Simulation summary

Formula	System	Method	Remark	Result
α-cristobalite SiO2(101) with 4.9 single silanols per nm²	F atom (in F2Si; bonded to Si; one of 2 alike) of reacted SiF2 (turned into F2HOSi (with OH from the slab, on Si)), coverage 0.61 per nm²	r2SCAN ΔSCF on r2SCAN+rVV10 geometries	not checked against measurements; other products may be lower	core-level F 1s binding-energy shift (relative to F bonded to Si in gaseous SiF2) -0.80 eV; initial-state part of the F 1s shift (relative to F bonded to Si in gaseous SiF2) -0.10 eV; final-state (screening) part of the F 1s shift (relative to F bonded to Si in gaseous SiF2) -0.70 eV
diamond cubic Si	substitutional Zn impurity adjacent to an interstitial F atom, charge -1, atom: F with 1 Si at 1.63 Å and 1 Zn at 2.06 Å, part of the defect	r2SCAN ΔSCF	such values missed their lab check, which had only other elements; one k-point can split like atoms by about 0.3 eV	core-level F 1s binding-energy shift (relative to interstitial F at charge +1) -2.32 eV; initial-state part of the F 1s shift (relative to interstitial F at charge +1) -2.37 eV; final-state (screening) part of the F 1s shift (relative to interstitial F at charge +1) 0.05 eV
clean m-HfO₂(-111)	F atom (bonded to Hf of the surface; F-surface Hf 2.03 Å) of reacted NF3 (split into NO (with O from the slab, with no bond to the surface) and 3 × F (on Hf)), adsorption density 0.76 nm⁻²	HSE06 ΔSCF on r2SCAN+rVV10 geometries	not checked against measurements; other products may be lower	core-level F 1s binding-energy shift (relative to F bonded to N in gaseous NF3) -5.75 eV
hydroxylated α-Al2O3(0001), with 15.3 bridging OH per nm²	F atom (bonded to C; accepting an H bond from O; one of 2 alike) of intact adsorbed CF2, coverage 0.73 per nm²	r2SCAN ΔSCF on r2SCAN+rVV10 geometries	not checked against measurements	core-level F 1s binding-energy shift (relative to F bonded to C in gaseous CF2) -4.87 eV; initial-state part of the F 1s shift (relative to F bonded to C in gaseous CF2) -3.11 eV; final-state (screening) part of the F 1s shift (relative to F bonded to C in gaseous CF2) -1.76 eV
clean (111) surface of iridium	F atom (in F4W; bonded to W; one of 4 alike) of the adsorbed product of the step WF5* → WF4* + F* (earlier: WF6 dissociates at its bond to F), adsorption density 0.98 nm⁻²	PBEsol ΔSCF on r2SCAN+rVV10 geometries	not checked against measurements; the product may have lower forms	core-level F 1s binding-energy shift (relative to F bonded to W in gaseous WF6, after adding the adsorbate-free surface's work function) -3.45 eV